First-principles data

Ge (germanium), S$_{Ge}$, charge state +1, 1 unpaired electron; r2SCAN (remark: sensitive to a small gap between the defect's levels); minimum principal value of the onsite force-constant tensor Φ$_{ii}$ of the sulfur atom 3.3 eV/Å²; middle eigenvalue of the on-site force-constant matrix of S 3.3 eV/Å²; S self-force constant along the stiffest principal axis 5.2 eV/Å²
cubic boron arsenide [F$\bar{4}$3m], S$_{As}$, defect charge of +1; PBEsol; diagonal element of the isotropic on-site force-constant matrix of S 15.1 eV/Å²
bromellite (beryllium oxide), S$_{O}$, charge state q = 0; HSE06; minimum principal value of the onsite force-constant tensor Φ$_{ii}$ of the sulfur atom 26.9 eV/Å²; middle eigenvalue of the on-site force-constant matrix of S 26.9 eV/Å²; S self-force constant along the stiffest principal axis 27.0 eV/Å²
4H-silicon carbide [P6$_3$mc], S$_{C}$, 4H, hexagonal carbon site, neutral charge state; HSE06 (remark: from a small supercell, whose images affect the defect strongly); minimum principal value of the onsite force-constant tensor Φ$_{ii}$ of the sulfur atom 13.6 eV/Å²; middle eigenvalue of the on-site force-constant matrix of S 21.1 eV/Å²; S self-force constant along the stiffest principal axis 21.2 eV/Å²
β-silicon nitride, S$_{N}$, N site at Wyckoff position 2c (3-fold axis), q = +1; r2SCAN; minimum principal value of the onsite force-constant tensor Φ$_{ii}$ of the sulfur atom 6.6 eV/Å²; middle eigenvalue of the on-site force-constant matrix of S 29.8 eV/Å²; S self-force constant along the stiffest principal axis 29.8 eV/Å²
Si (silicon), S$_{Si}$, defect charge of +2; PBEsol (remark: from a small supercell, whose images affect the defect strongly); diagonal element of the isotropic on-site force-constant matrix of S 6.5 eV/Å²
zinc-blende GeSi [F-43m], S on Ge's site, ordered model, charge +1, 1 unpaired electron; r2SCAN (remark: rough, as its electronic state depends on the k-points; its structure depends on the supercell's size); minimum principal value of the onsite force-constant tensor Φ$_{ii}$ of the sulfur atom 3.1 eV/Å²; middle eigenvalue of the on-site force-constant matrix of S 7.8 eV/Å²; S self-force constant along the stiffest principal axis 7.9 eV/Å²